Calculated properties

According to GGA-PBEsol, Ir3CuAl3 (Cm) has an a of 4.794 Å, a unit cell dimension b of 2.761 Å, a c of 14.82 Å, a crystallographic density D$_{x}$ of 12.28 g/cm3, a ⟨d$_{NN}$⟩ of 2.579 Å and an average distance d$_{avg}$ from Ir to the 12 nearest atoms of 2.702 Å.
According to r²SCAN, HfWN (P3m1) has an a of 3.123 Å and a c of 4.825 Å.
According to r2SCAN+D3(BJ), silicon(IV) sulfide (P2$_{1}$/c) has an a of 6.194 Å, a unit cell dimension b of 7.798 Å, a c of 5.841 Å, a crystallographic density D$_{x}$ of 2.237 g/cm3, a ⟨d$_{NN}$⟩ of 2.128 Å and a lattice parameter β (conventional cell) of 104.0 deg. Experimentally, SiS2 (orthorhombic, Ibam) has a density of 2.02 g/cm³.
According to HSE, vanadium substituting for Ti in tetragonal lead(II) titanate (8.33% V doping) has an a of 3.803 Å, a c of 4.709 Å, an average nearest-neighbor distance at the 5-coordinate dopant site of 1.901 Å and a volumetric strain based on volume per atom of 0.345 %.
According to r²SCAN, Ag12InAl3 (P4/mmm) has an a of 4.067 Å and a c of 16.53 Å.
At the r²SCAN level, Os substituting for Ru (Os$_{\mathrm{Ru}}$) in O6 Ru2 Sr1 (P$\bar{3}$1m) (substitution level 1/6) shows an a of 5.228 Å, a c of 5.245 Å, an average nearest-neighbor distance at the 6-coordinate dopant site of 1.936 Å and a volumetric strain based on volume per atom of 1.371 %.
According to r²SCAN, Au substituting for Cu (Au$_{\mathrm{Cu}}$) (site 1 of 3) in Ca2 Cu4 Ga3 Si1 (P$\bar{4}$m2) (25% Au doping) has an a of 4.169 Å, a c of 10.20 Å, an average nearest-neighbor distance at the 4-coordinate dopant site of 2.532 Å and a volumetric strain based on volume per atom of 3.883 %.
According to r²SCAN, Zn substituting for Al (site 2 of 3) in GaAl5Sb6 (Pmm2) (1 in 10) has an a of 4.356 Å, a unit cell dimension b of 13.13 Å, a c of 6.145 Å, an average nearest-neighbor distance at the 4-coordinate dopant site of 2.634 Å and a volumetric strain based on volume per atom of -0.537 %.
At the r²SCAN level, Ga1 N2 Ti3 (P6$_{3}$/mmc) shows an a of 2.998 Å and a c of 18.11 Å.
At the r²SCAN level, Sc substituting for Nb (Sc$_{\mathrm{Nb}}$) in ilmenite lithium metaniobate (substitution level 1/8) shows an a of 5.226 Å, a c of 14.21 Å, an average nearest-neighbor distance at the 6-coordinate dopant site of 2.093 Å and a volumetric strain based on volume per atom of 0.547 %.
According to r²SCAN, Sc substituting for Zn (Sc$_{\mathrm{Zn}}$) in zinc blende ZnS (substitution level 1/27) has an a of 5.414 Å, an average nearest-neighbor distance at the 4-coordinate dopant site of 2.476 Å and a volumetric strain based on volume per atom of 1.363 %.
At the r²SCAN level, P substituting for S (P$_{\mathrm{S}}$) (next to 3 Hg and 1 Zn) in Hg1 S3 Te1 Zn3 (P3m1) (substitution level 1/12) shows an a of 4.005 Å, a c of 13.36 Å, an average nearest-neighbor distance at the 4-coordinate dopant site of 2.380 Å and a volumetric strain based on volume per atom of -0.505 %.